Crystal  Space group  Theory  Result
GdNiO2  C2/m  hybrid DFT (HSE06)  calculated E$_{g}$ (direct) 2.81 eV; crystallographic density D$_{x}$ 6.39 g cm⁻³; ΔE vs. competing phases 120 meV per atom
bismuth manganese hafnium sulfide (Bi$_{2}$MnHfS$_{6}$)  Pbcn  r2SCAN+rVV10  calculated E$_{g}$ (direct) 1.47 eV
magnesium manganese nitride (Mg$_{3}$Mn$_{2}$N$_{4}$)  C2/c  DFT (r2SCAN)  calculated E$_{g}$ (direct) 0.50 eV
CuTiTeO5  P-1  r2SCAN+rVV10  calculated E$_{g}$ (direct) 1.06 eV